DFT results

Task: estimate the EAM (force field) result for FeCoPdCu (space group Pmmm) (remark: doubtful: it relaxed to a cell whose proportions differ from the given one's by over 8%).
Answer: isotropic shear modulus μ (Hill approximation) 46.57 GPa, E_VRH 126.2 GPa, Poisson's ratio from the Hill-averaged bulk and shear moduli 0.355, aggregate compressional wave velocity V_P 4.689 km s⁻¹, v_t (polycrystal) 2.222 km s⁻¹ and Debye temperature Θ_D from the average sound velocity 320.4 K

Task: estimate the PBE result for simple cubic elemental tin.
Answer: density of states within about 0.2 eV of the Fermi energy 0.593 states/eV per atom and mean carrier speed at the Fermi energy 13.01 10⁵ m/s